DFT results

SiH3(NEt2) adsorbed on Ru(0001), with a quarter layer of O in hcp hollows (2×2), coverage 0.99 per nm², intact
functional: vdW-DF2
remark: not checked against measurements; at best metastable, as a reacted form is lower in r2SCAN+rVV10
E<sub>slab</sub>+ads − E<sub>slab</sub> − E<sub>ads</sub>,free: -1.02 eV